First-principles data

1. Mg-doped Σ13 (431)[-111] symmetric tilt grain boundary in bcc Mo, replacing molybdenum 2.9 Å from the grain-boundary plane, one solute atom for every 1.01 nm²: r²SCAN (remark: this method missed its lab check) E_seg relative to a substitutional site in bulk Mo (negative if bound) 0.06 eV